Calculations on In<sub>5</sub>HfN<sub>6</sub> [C2/m] with r2SCAN meta-GGA yield a crystallographic density D<sub>x</sub> of 8.933 g cm⁻³, a mean distance to the closest neighbouring atom of 2.283 Å, a lattice constant a of 5.793 Å, a length of lattice vector b of 9.943 Å, a lattice parameter c of 5.750 Å and an angle β between the conventional lattice vectors a and c of 110.1 °.
With TASK, we obtain for CS<sub>2</sub> [P4<sub>2</sub>/mnm] (at 0.5 GPa) a calculated min. direct gap of 3.707 eV.
With DFT (PBEsol), we obtain for MoIr [Pm-3m] a DOS near E<sub>F</sub> (about ±0.2 eV) of 1.933 states/eV per atom, a Fermi velocity averaged over the Fermi surface of 3.944 10⁵ m/s and an energy relative to the Pmma phase of 686.3 meV/atom.
With DFT (PBEsol), we obtain for GdMnSi [P4/nmm] (+1% biaxial strain in the (100) plane, other dimensions held) a mean distance to the closest neighbouring atom of 2.577 Å, a min. Si–1NN distance of 2.399 Å and a maximum distance from Si to its first-shell neighbors of 2.406 Å.
Calculations on Co<sub>2</sub>NiGeSi<sub>2</sub> [P4/mmm] with r2SCAN meta-GGA yield a total magnetic moment per atom of 0.22 μB/atom.
With HSE06 hybrid DFT, we obtain for Ga<sub>4</sub>Al<sub>3</sub>P<sub>2</sub>As<sub>5</sub> [Imm2] (at 2 GPa) a maximum distance from P to its first-shell neighbors of 2.375 Å and a volumetric change of -2.331 %.
With DFT-LDA, we obtain for FeNi<sub>4</sub>Zn<sub>2</sub>Sn [P4/mmm] (remark: not the ground state; without LO-TO splitting) a highest Γ-point phonon frequency of 271 1/cm.
With SevenNet-l3i5 (machine-learned potential), we obtain for AsCu<sub>3</sub> [Pm-3m] a bulk modulus B of 118 GPa.
Calculations on Co<sub>5</sub>O<sub>8</sub> [F-43m] with PET-OMat-S (machine-learned potential) (remark: without LO-TO splitting) yield a highest Γ-point phonon frequency of 600 1/cm.
With BEEF-vdW, we obtain for Al3P2As [C2/c] a mean atomic volume of 17.0 Å³ per atom.
With r2SCAN+D4, we obtain for C<sub>6</sub>H<sub>6</sub>N<sub>2</sub>O<sub>4</sub>Se [Cc] (remark: without LO-TO splitting) a highest Γ-point phonon frequency of 3391 1/cm.
With PET-OMAD-S (machine-learned potential), we obtain for MgPb<sub>4</sub>SSe<sub>4</sub> [I4/m] (under biaxial strain of +1% in the (001) plane) a mean atomic volume of 26.9 Å³ per atom.